DFT results

## Mg2ScTaO6 (R3)
r2SCAN, of the electrons alone, at long wavelengths results
birefringence: 0.029
refractive index: 2.002

## SrMgGe (#62)
r2SCAN results
density: 3.96 g/cm³
energy above competing phases: 11 meV/atom
cohesive energy: 3.09 eV/atom

## RbTe3 (Cmcm), (131) surface
r2SCAN+rVV10 results
work function: 3.94 eV

## Lu3TaO7 (#2)
r2SCAN results
formation energy: -3.67 eV per atom

## AcCdAsSe (#119)
r2SCAN+rVV10 results
density: 7.19 g/cm³
cohesive energy: 4.07 eV/atom

## Ca2(C2)(CN2) (#12)
PBEsol results
density: 2.28 g/cm³
energy above competing phases: 119 meV/atom

## Zr2CrAl3(10-11) surface (#166)
r2SCAN results
surface energy: 1.74 J/m²

## ZrS2 (#58)
the study of doping limits (r2SCAN, against HSE06's band edges) results
p-type doping limit above the valence-band top: 0.84 eV
n-type doping limit below the conduction-band bottom: -0.23 eV